Calculated properties

Calculations on the reaction TiCp2* → Ti(Cp)* + (Cp)* on N/Ti-terminated TiN(100) with rev-vdW-DF2 (remark: the saddle has no imaginary mode on a rigid slab; DFT didn't follow the whole path) yield a d_TS(Ti-C), breaking bond of 3.01 angstrom, a net QTAIM charge on the adsorbate in the transition state of -0.06 e and a zero-point energy correction to the forward activation energy of -0.06 eV.

With rev-vdW-DF2, we obtain for the reaction Ti(CH3)Cl3* + H* → TiCl3* + CH4* on Al-terminated Al3Ti(110) (remark: the barrier may be far too high, as the path may not begin at the reactant's lowest pose) a d_TS(Ti-C), breaking bond of 2.29 angstrom, a C···H distance in the TS geometry (bond making) of 1.54 angstrom, an abs(ν_imag) at the TS, rigid slab of 866 cm⁻¹, a net QTAIM charge on the adsorbate in the transition state of -1.63 e and a zero-point energy correction to the forward activation energy of -0.01 eV.